In2TiF6 in P-3m1, ε = +2.4% along [1-100], all other strain components zero by WC => theoretical band gap E_g 2.70 eV
Fe7Pt in I4/mmm by WC => theoretical band gap E_g 0.00 eV
BiN2F5 in Immm, biaxial ε_∥ = -1.5%, (100) plane by HSE06+D3 => theoretical band gap E_g 4.46 eV
gupeiite (triiron silicide), in the ferromagnetic phase by MS1 => theoretical band gap E_g 0.00 eV [experiment: Fe3Si (Fm-3m): band gap 0 eV (metallic, no gap)]
RbRaF6 in P3 by DFT-HSE06 => theoretical band gap E_g 0.00 eV
Co3Ni3Pt2 in Pmmm by DFT-HSE06 => theoretical band gap E_g 0.00 eV
Mo3MnSe8 in R-3m, in the Cr3MnSe8 lattice by DFT-HSE06 (remark: doubtful) => theoretical band gap E_g 0.00 eV
SrCuSe2 in Cmcm, biaxial ε_∥ = +2.4%, (001) plane by rVV10 => theoretical band gap E_g 0.00 eV
TaNbMoS6 in Cm by SCAN => theoretical band gap E_g 0.00 eV
Mg2PbZnTe4 in Pm by DFT-r2SCAN => theoretical band gap E_g 0.97 eV
In3Al2B3P8 in P222, biaxial ε_∥ = -1%, (010) plane by DFT-HSE06 => theoretical band gap E_g 1.14 eV
SbGaO3 in R3m by DD-r²SCANH => theoretical band gap E_g 4.77 eV
CSe2 in R-3c, at 1 GPa by HSE06+D3 => theoretical band gap E_g 2.84 eV
SiSe2 (silicon diselenide) in Pa-3 by r²SCAN+rVV10 => theoretical band gap E_g 0.00 eV [experiment: SiSe2 (phase not stated): band gap 2.4 eV]
Mg2SnSiN4 in I-4, biaxially strained by -4.5% in the (001) plane, cell otherwise fixed by DSH => theoretical band gap E_g 4.75 eV
CrPd2PtNi4 in P4/mmm by DFT-r2SCAN (remark: not the ground state) => theoretical band gap E_g 0.00 eV
V4WCr3N4 in Amm2 by TASK => theoretical band gap E_g 0.00 eV
Cs2RbMnO4 in Imm2, parallel spins by DFT-HSE06 (remark: doubtful: the run may have ended in a false, metastable or unconverged electronic or spin state) => theoretical band gap E_g 3.73 eV
CS2 (carbon disulfide) in P42/mnm by HISS => theoretical band gap E_g 4.43 eV
Ba2AlSnAs in P21/m by DFT-r2SCAN => theoretical band gap E_g 0.23 eV
CdAl2Te4 in P-42m, on the lattice of ZnAl2Te4 by DFT-PBEsol => theoretical band gap E_g 1.33 eV
BaRhO6I in P312, at 15 GPa by DFT (LDA) => theoretical band gap E_g 1.97 eV
RbSc5Te4Se4 in Cm, +2.4% biaxial strain in the (001) plane by DFT-HSE06 => theoretical band gap E_g 1.51 eV
B19 WIr in Pmma by DFT-HSE06 => theoretical band gap E_g 0.00 eV